| compound | system | theory | remark | result |
|---|---|---|---|---|
| an extra Ga atom in amorphous Ti37Al27C36 | relaxed from the largest voids, mean over sites | RPBE on r2SCAN geometries | the same calculation in r2SCAN missed its lab check; a learned potential made the glass; an estimate, as the glass settled further at some sites; some hops don't start from their lowest state; single hops understate the barrier to diffusion | solution energy at the easiest hop's saddle (against bulk Ga) 1.42 eV |
| the reaction Si3H8* → SiH3SiHSiH3* + H* on Si-terminated PtSi(011) (axes b < a < c) precovered with 15.8 Si per nm² | 1.58 nm² cell | rev-vdW-DF2 | this method missed its lab check on clean surfaces' barriers; the surface itself rearranges; the search may have missed a lower arrangement of the layer | activation barrier from the adsorbed reactant 0.58 eV; energy of the transition state relative to the gas-phase reactant 0.02 eV; energy of the transition state less that on the clean surface, both relative to the gas 0.35 eV |
| amorphous Si2N2O with NH2, OH and NH surface densities of 1.7, 3.4 and 3.4 nm⁻², respectively | etch step (*N)(*O)2Si(OH) + H2O(g) → (*N)(*O)Si(OH)2 + *OH (H2O breaking the Si-O back bond), at the silicon atom originally bound to oxygen at 1.62, 1.63 and 1.63 Å and to nitrogen at 1.71 Å, with the 1.63 Å bond being cleaved, 1.18 nm² slab model | transition-state theory on r2SCAN+rVV10 | this method missed its lab check on barriers; a higher saddle may lie on the way; its edge-sharing tetrahedra may be unusually reactive; one patch of a glass that a learned potential made; one site of one small amorphous model; the surface is metastable, as it has a lower form | log10 of the rate of crossing the barrier in s⁻¹ (from the gas at 1 Torr, per free site, 250 °C) -4.9; log10 of the rate of crossing the barrier in s⁻¹ (from the gas at 1 Torr, per free site, 600 °C) -2.1; log10 of the rate constant of crossing the barrier in s⁻¹ (from the adsorbed state, 25 °C) -14.0; log10 of the rate constant of crossing the barrier in s⁻¹ (from the adsorbed state, 250 °C) -2.4; log10 of the rate constant of crossing the barrier in s⁻¹ (from the adsorbed state, 600 °C) 3.8 |
| Ta(CH3OH)(CH3O)4(NH)* → Ta(CH3O)4(NH)* + CH3OH* on TaN(10-11) (ε phase, N-term.) | - | optB88-vdW//rev-vdW-DF2 | this method puts whole depositions too far uphill | reaction energy (each species adsorbed separately) -1.33 eV |